F/a-Al2O3 at 7.2 F atoms nm⁻², Al atom (bonded to 2 C, and to F of the surface) of intact adsorbed AlEt3, coverage 0.90 per nm²
functional: r2SCAN ΔSCF on r2SCAN+rVV10 geometries
remark: its lab check passed, but had no case like this; one small patch, and a learned potential made the glass; the surface is metastable, as it has a lower form; partly dissociated, with a bond stretched by over 18%; a bond of the surface opens
Al 2p3/2 relative binding energy (substrate line set to zero): -0.82 eV
initial-state component of the Al 2p3/2 binding energy shift with respect to the substrate line: -0.80 eV
final-state contribution to the Al 2p3/2 core-level shift relative to the substrate peak: -0.02 eV